Computed values

crystal & space group & system & method & remark & result \\
\hline
NO adsorbed on hydroxylated β-Ga2O3(010), with 5.8 terminal OH and 5.8 bridging OH per nm² & - & coverage 0.73 per nm², intact & r2SCAN+rVV10 & - & E$_{def}$,surf 0.04 eV; adsorbate deformation energy 0.00 eV; ΔE$_{int}$ of the deformed adsorbate and slab -0.41 eV; ΔE$_{c}$,nl on adsorption (nonlocal dispersion term) -0.15 eV; ΔE$_{ZPE}$ on adsorption 0.04 eV; harmonic wavenumber of the highest-frequency adsorbate mode 1930 1/cm \\
monoclinic ZrO2 & P21/c & N on O's site next to Ti on Zr's site, in its lowest form at each charge & DD-r2SCAN & not checked against measurements & charge-state transition level (3+/2+) referenced to the VBM 2.09 eV; pressure coefficient of the (+3/+2) transition level relative to the valence band maximum -8 meV/GPa; pressure derivative of the (+3/+2) level depth below the conduction-band minimum 10 meV/GPa \\